Simulation summary

compound, symmetry, system, method, remark, d(W–C) of the most stretched bond at tensile strain ε = 33% [Å]
WC, P-6m2, "WC-type structure, in uniaxial strain normal to (0001), lateral lattice held", DFT-r2SCAN, past the first instability in r2SCAN, 2.526